O-site N in NbAlBaO5 (C2/c) (site 4e at 0 0.06 0.25) was studied in DD-RSH-CAM, where its E(3+/2+) - E_VBM equals 2.65 eV and its E_CBM - E(3+/2+) equals 3.23 eV.
Within HSE, Sr-site Tb in Ga2SrO4 (P21/c) (site 4e at 0.2 0.15 0.2) (remark: further charges may be stable; 4f levels left out) is found to have an E(+/0) - E_VBM of 4.53 eV and a donor ionization energy (+/0) of 0.04 eV.
In the lab, CdS (P63mc) shows a defect level below the conduction band of 35 meV (for F, donor, S site) and a defect level below the conduction band of 35.1 meV, or 0.0351 eV (for F, donor). Within r2SCAN with HSE06 band edges, S-site F in zinc-blende CdS (remark: further charges may be stable) is found to have an E(+/0) - E_VBM of 2.08 eV and a donor ionization energy (+/0) of 0.03 eV.
O-site N adjacent to Cu in an interstitial position in monoclinic HfO2 was studied in HSE, where its E(4+/2+) - E_VBM equals 1.12 eV, its E_CBM - E(4+/2+) equals 4.56 eV, its E(2+/+) - E_VBM equals 1.60 eV, its E_CBM - E(2+/+) equals 4.09 eV, its E(+/0) - E_VBM equals 2.20 eV and its donor ionization energy (+/0) equals 3.48 eV.
A native Al interstitial in Al2SrS4 (Fddd) was studied in r2SCAN with HSE06 band edges, where its E(3+/2+) - E_VBM equals 1.62 eV, its E_CBM - E(3+/2+) equals 3.19 eV, its E(2+/+) - E_VBM equals 1.70 eV, its E_CBM - E(2+/+) equals 3.12 eV, its E(+/−) - E_VBM equals 3.28 eV and its E_CBM - E(+/−) equals 1.54 eV.
Within HSE, As on Ge's site next to interstitial H in rutile GeO2 (P42/mnm) is found to have an E(2+/0) - E_VBM of 2.99 eV and an E_CBM - E(2+/0) of 0.75 eV.
Within HSE, Se-site N in Cd2MgSe2S (Cmc21) (remark: further charges may be stable) is found to have an acceptor ionization energy (0/−) of 0.51 eV and an E_CBM - E(0/−) of 1.95 eV.
Within HSE, O-site C in ScLi2IO6 (R3) (site 9b at 0.01 0.38 0.45) is found to have an E(4+/2+) - E_VBM of 1.46 eV, an E_CBM - E(4+/2+) of 3.21 eV, an E(2+/0) - E_VBM of 2.96 eV and an E_CBM - E(2+/0) of 1.70 eV.
Ge-site Sb in gamma-Ca2GeO4 was studied in r2SCAN with HSE06 band edges, where its E(+/0) - E_VBM equals 3.41 eV, its donor ionization energy (+/0) equals 2.06 eV, its acceptor ionization energy (0/−) equals 3.91 eV and its E_CBM - E(0/−) equals 1.55 eV.
Within r2SCAN+rVV10 with HSE06 band edges, the Cu vacancy in GaCuTeSe (Cc) is found to have an acceptor ionization energy (0/−) of 0.04 eV and an E_CBM - E(0/−) of 1.32 eV.
The S vacancy in CdCu2SiSeS3 (Cm) (site 2a at 0.89 0 0.74) was studied in HSE, where its E(2+/0) - E_VBM equals 0.30 eV and its E_CBM - E(2+/0) equals 1.79 eV.
O-site C adjacent to Cu in an interstitial position in α-Al2O3 was studied in HSE (remark: C_O–Cu_i(+8) may not be converged; C_O–Cu_i(+7) may not be converged; the host may rearrange around C_O–Cu_i(+7); a level of C_O–Cu_i may be missing), where its E(8+/7+) - E_VBM equals 0.20 eV and its E_CBM - E(8+/7+) equals 7.91 eV.
Within r²SCAN, Hf-site Mg adjacent to Zr-site Y in ordered Hf0.5Zr0.5O2 (Pc) (an ordered alloy) (remark: the host may rearrange around Mg_Hf–Y_Zr(0)) is found to have an acceptor ionization energy (0/−) of 0.50 eV.
Within HSE, Ba-site K in BaSb2O6 (P-31m) (remark: further charges may be stable) is found to have an E(+/−) - E_VBM of 0.79 eV and an E_CBM - E(+/−) of 4.04 eV.
Within DD-RSH-CAM, H in an interstitial position in BaMg3C4O12 (R32) is found to have an E(+/−) - E_VBM of 5.64 eV and an E_CBM - E(+/−) of 4.17 eV.
O-site C in CaAs2O6 (P-31m) was studied in HSE, where its acceptor ionization energy (0/−) equals 4.26 eV and its E_CBM - E(0/−) equals 1.45 eV.